Calculated properties

Pt3TeS2Se3 (space group Cm), -2% uniaxial strain along [010] / r²SCAN+D3(BJ) / softest optical mode frequency at q = 0 (negative if unstable): 66.94 1/cm